monoclinic hafnia [P21/c], O_i defect, total magnetic moment 1 μB for q = -1 and 0 μB for q = -2 by DFT-r2SCAN (remark: one charge is never the lowest (negative U); such energies were too low in their lab check) => vertical emission energy if radiative (electron capture at charge -1) 1.46 eV